Computed values

Crystal & Space group & Method & Theoretical band gap [eV] \\
\hline
half-Heusler LiInGe & F-43m & DFT (PBE) & 0.00 \\